Simulation summary

formula	space group	functional	remark	volume [Å³/atom]
monoclinic Cs2 S4 Sn2 Sr1	C2/m, No. 12	GGA-PBEsol	-	31
YCo2In	Pmma	r²SCAN	doubtful	18